DFT results

LDA run on trigonal CsKGeF6 (No. 156) (remark: doubtful: it relaxed to a cell whose proportions differ from the given one's by over 8%) finished: excess enthalpy over a mechanical mixture of P-3 K2GeF6 and P-3 Cs2GeF6 = 23.77 meV per atom